Calculated properties

r2SCAN meta-GGA gives the NiFe7 (100) surface in Im-3m, #229 (remark: on the Fe3Ni side of (100), O next to Fe, H to Fe and Ni) an E_ads(dissociated H2O, adjacent fragments, r2SCAN) of -1.52 eV.